compound; system; theory; remark; energy relative to the polar Pca21 phase [meV per formula unit]
Gd-doped tetragonal (P42/nmc) ZrO2 with Gd on 18.8% of cation sites and compensating vacancies on 4.69% of O sites; stress-free, one quasi-random Zr26Gd6O61 cell; HSE06 on r2SCAN+rVV10 geometries; "the same calculation in r2SCAN+rVV10 missed its lab check; the polar phase is strongly distorted; a more distorted form of the stress-free polar phase is lower; nearer to cubic than to tetragonal"; -65.0
Hf0.5Zr0.5O2 with the monoclinic P21/c crystal structure; stress-free, one quasi-random Hf16Zr16O64 cell; HSE06 on r2SCAN+rVV10 geometries; not checked against measurements; -65.6
P42/nmc tetragonal Hf0.5Zr0.5O2 containing 6.25% titanium on the metal sites; stress-free, one quasi-random Hf15Zr15Ti2O64 cell; DFT-PBEsol; the same calculation in r2SCAN+rVV10 missed its lab check; 40.2
Nd-doped tetragonal (P42/nmc) ZrO2 with Nd on 6.25% of cation sites and compensating vacancies on 1.56% of O sites; stress-free, one quasi-random Zr30Nd2O63 cell; r2SCAN+rVV10; this method missed its lab check; -0.5
monoclinic P21/c HfO2 with 9.38% cation-site Cd doping and 4.69% of O sites vacant for charge compensation; stress-free, one quasi-random Hf29Cd3O61 cell; DFT (r2SCAN); not checked against measurements; -35.2
P21/c monoclinic phase of ZrO2 with In dopants on 12.5% of cation sites and Ta co-dopants on 12.5%; stress-free, one quasi-random Zr24In4Ta4O64 cell; DFT (LDA); not checked against measurements; -28.9
(Al,Y):ZrO2, tetragonal P42/nmc, 6.25% Al plus 6.25% Y cation-site substitution with compensating vacancies on 3.12% of O sites; stress-free, one quasi-random Zr28Al2Y2O62 cell; DFT-PBEsol; "the same calculation in r2SCAN+rVV10 missed its lab check; a more distorted form of the stress-free polar phase is lower"; -54.0
antipolar Pbca ZrO2 with a cation-site La fraction of 6.25% and O-site vacancy fractions of 1.56% compensating plus 1.56% uncompensated; stress-free, one quasi-random Zr30La2O62 cell; DFT-PBEsol; not checked against measurements; -7.0
Ti-substituted Pbca ZrO2 (antipolar orthorhombic), Ti/(all cations) = 3.12%; stress-free, one quasi-random Zr31TiO64 cell; r2SCAN+rVV10; not checked against measurements; -12.5
(Gd,Ce):Hf0.5Zr0.5O2, tetragonal P42/nmc, 12.5% Gd plus 6.25% Ce cation-site substitution with compensating vacancies on 3.12% of O sites; stress-free, one quasi-random Hf13Zr13Gd4Ce2O62 cell; r2SCAN+rVV10; "this method missed its lab check; the polar phase is strongly distorted; a more distorted form of the stress-free polar phase is lower; the tetragonal cell is distorted, and is tetragonal only on average; nearer to cubic than to tetragonal"; -40.7
gallium- and niobium-codoped HfO2, space group Pbcn (No. 60), cation-site fractions 12.5% Ga and 12.5% Nb; stress-free, one quasi-random Hf24Ga4Nb4O64 cell; DFT (r2SCAN); not checked against measurements; -29.4
HfO2 + 6.25 at.% Y + 6.25 at.% Nb (cation basis), orthorhombic Pbca, antipolar; stress-free, one quasi-random Hf28Y2Nb2O64 cell; HSE06 on r2SCAN+rVV10 geometries; not checked against measurements; -11.2
P21/c HfO2 co-doped with 6.25% Y on the cation sublattice and 3.12% F on the anion sublattice; stress-free, one quasi-random Hf30Y2O62F2 cell; DFT-PBEsol; not checked against measurements; -52.6
yttrium- and niobium-codoped HfO2, space group Pbcn (No. 60), cation-site fractions 3.12% Y and 3.12% Nb; stress-free, one quasi-random Hf30YNbO64 cell; DFT (r2SCAN); not checked against measurements; 19.1
non-polar orthorhombic (Pbcn) Hf0.75Zr0.25O2 with uncompensated vacancies on 3.12% of the O sites; stress-free, one quasi-random Hf24Zr8O62 cell; HSE06 on r2SCAN+rVV10 geometries; not checked against measurements; 45.0
antipolar orthorhombic (Pbca) HfO2 with Ce on 12.5% of the cation sites, with the dopants filling adjacent cation planes in turn, normal to the polar phase's b axis; stress-free, Hf28Ce4O64 cell; HSE06 on r2SCAN+rVV10 geometries; not checked against measurements; -5.3
monoclinic (P21/c) ZrO2 with Sr on 6.25% of the cation sites and compensating vacancies on 3.12% of the O sites; stress-free, one quasi-random Zr30Sr2O62 cell; r2SCAN+rVV10; not checked against measurements; 1.6
P42/nmc-phase ZrO2 whose cation sites are 3.12% Ta and whose anion sites are 1.56% N; stress-free, one quasi-random Zr31TaO63N cell; DFT (LDA); the same calculation in r2SCAN+rVV10 missed its lab check; 14.1
vacancy-compensated monoclinic P21/c ZrO2 (12.5 cation% La, 3.12% of O sites vacant) with the dopants in successively filled adjacent cation layers perpendicular to [010] of the polar phase; stress-free, Zr28La4O62 cell; HSE06 on r2SCAN+rVV10 geometries; not checked against measurements; -28.2
tetragonal polymorph of HfO2 (P42/nmc) with 3.12% of its cation sites taken by Al and 3.12% by Ta; stress-free, one quasi-random Hf30AlTaO64 cell; HSE06 on r2SCAN+rVV10 geometries; "the same calculation in r2SCAN+rVV10 missed its lab check; the tetragonal cell is distorted, and is tetragonal only on average"; 47.6
Y-doped t-ZrO2 (P42/nmc) with 6.25% cation substitution, 1.56% charge-compensating and 1.56% uncompensated O vacancies per O site; stress-free, one quasi-random Zr30Y2O62 cell; HSE06 on r2SCAN+rVV10 geometries; the same calculation in r2SCAN+rVV10 missed its lab check; -3.1
antipolar orthorhombic (Pbca) ZrO2 doped with 3.12 cat.% Sr, charge-compensated by oxygen vacancies on 1.56% of the O sites; stress-free, one quasi-random Zr31SrO63 cell; DFT (LDA); not checked against measurements; -12.1
oxygen-deficient antipolar Pbca Hf0.5Zr0.5O2 with cation fractions of 12.5% Al and 6.25% Ti compensated by vacancies at 3.12% of the oxygen positions; stress-free, one quasi-random Hf13Zr13Al4Ti2O62 cell; DFT-PBEsol; "not checked against measurements; a more distorted form of the stress-free polar phase is lower"; 9.7
antipolar orthorhombic (Pbca) Hf0.5Zr0.5O2 with Co on 3.12% of the cation sites and compensating vacancies on 1.56% of the O sites; stress-free, one quasi-random Zr16Hf15CoO63 cell; DFT-PBEsol; not checked against measurements; -10.9